r2SCAN meta-GGA gives TlSnSbBr6 (space group P312, No. 149) (-3.6% (0001) biaxial strain) an energy difference ΔE with respect to the unstrained lattice of 7.023 meV per atom and an average in-plane stress (σxx + σyy)/2 (tensile > 0) of -0.778 GPa.

DFT (PBEsol) gives PtHgF6 (space group R-3, No. 148) (ε_[0001] = -0.8%, uniaxial) an average volume per atom of 14.2 Å^3/atom.

HSE06 hybrid DFT predicts that LaHgPb (space group P63mc) has a calculated E_gap of 0.00 eV.

HSE06 hybrid DFT predicts that NiPbH6 (space group R-3m, No. 166) has an electron band mass of 0.29 m_0.